B2GP-PLYP-D3(BJ)//ωB97X-D3(BJ) run on gaseous Ir(thd), name: (2,2,6,6-tetramethyl-3,5-heptanedionato)iridium (remark: not checked against measurements) finished: vertical ionization energy = 6.79 eV, adiabatic ionization energy = 6.76 eV
CCSD(T)//ωB97X-D3(BJ) run on gaseous PhEt, name: ethylbenzene finished: vertical ionization energy = 8.96 eV, adiabatic ionization energy = 8.76 eV
CCSD(T)//ωB97X-D3(BJ) run on gaseous PtS, name: platinum monosulfide (remark: not checked against measurements) finished: vertical ionization energy = 9.33 eV, adiabatic ionization energy = 9.33 eV
ωB97M-V//ωB97X-D3(BJ) run on gaseous SiCl4, name: silicon tetrachloride finished: vertical ionization energy = 11.92 eV, adiabatic ionization energy = 11.38 eV, adiabatic electron affinity = 0.66 eV
r²SCAN-D4//ωB97X-D3(BJ) run on gaseous ZrEt, name: ethylzirconium (remark: not checked against measurements; a ground state's spin is unsure) finished: vertical ionization energy = 6.01 eV, adiabatic ionization energy (the cation is rearranged) = 5.71 eV, vertical electron affinity = 0.62 eV, adiabatic electron affinity = 0.69 eV
r²SCAN-D4//ωB97X-D3(BJ) run on gaseous Te(OMe), name: methoxotellurium (remark: not checked against measurements) finished: vertical ionization energy = 8.33 eV, adiabatic ionization energy = 8.24 eV, vertical electron affinity = 1.63 eV, adiabatic electron affinity = 1.81 eV, anion vertical detachment energy = 1.84 eV
PBE0-D3(BJ)//ωB97X-D3(BJ) run on gaseous Al(SH)3, name: tris(sulfanyl)aluminium (remark: not checked against measurements) finished: vertical ionization energy = 9.63 eV, adiabatic ionization energy = 9.28 eV, adiabatic electron affinity = 0.91 eV, anion vertical detachment energy = 2.07 eV
PBE0-D3(BJ)//ωB97X-D3(BJ) run on gaseous VOF2, name: difluorooxovanadium (remark: not checked against measurements) finished: vertical ionization energy = 10.84 eV, adiabatic ionization energy = 10.40 eV, vertical electron affinity = 1.80 eV, adiabatic electron affinity = 2.22 eV, anion vertical detachment energy = 2.73 eV